According to r2SCAN+U shifted to the HSE06 gap, LiFeP2O7 (C2, #5) has an index of refraction at 589 nm along a principal axis tilted 28° from a of 1.76, a RI at 589 nm (42° from the c axis) of 1.80 and a RI at 589 nm (along b) of 1.81.
According to r2SCAN shifted to the HSE06 gap, Gd2P3N7 (P-421m, #113) has an ordinary index no at 589 nm (E ⊥ c) of 2.17 and a refractive index at 589 nm for light polarized along c of 2.26.
According to r2SCAN shifted to the HSE06 gap, YO (Pmmn, #59) has a refractive index n along [100] at λ = 589 nm of 2.11, a RI at 589 nm (along b) of 3.09 and a refractive index at 589 nm for light polarized along c of 2.38.
At the r2SCAN+U shifted to the HSE06 gap level, K4MnMo3O12 (P-1) shows an index of refraction at 45° to the b-axis for a wavelength of 589 nm of 1.84, a RI at 589 nm (52° from the c axis) of 1.85 and an index of refraction at 589 nm along a principal axis tilted 50° from a of 1.86.
At the r2SCAN shifted to the HSE06 gap level, CaTi2TeO8 (C2/m, #12) shows a refractive index n along [100] at λ = 589 nm of 1.98, a RI at 589 nm (along b) of 2.08 and a RI (λ = 589 nm, ⊥ ab plane) of 2.18.
At the r2SCAN shifted to the HSE06 gap level, Sr2RuIrO6 (R-3) shows an ordinary index no at 589 nm (E ⊥ c) of 2.79 and a refractive index at 589 nm for light polarized along c of 2.83.
According to r2SCAN shifted to the HSE06 gap, Ca3N2 (P-3m1) has an ordinary index no at 589 nm (E ⊥ c) of 2.51 and a refractive index at 589 nm for light polarized along c of 2.55.
At the r2SCAN shifted to the HSE06 gap level, SrAl4S7 (Pmn21, #31) shows a refractive index n along [100] at λ = 589 nm of 2.20, a RI at 589 nm (along b) of 2.17 and a refractive index at 589 nm for light polarized along c of 2.17.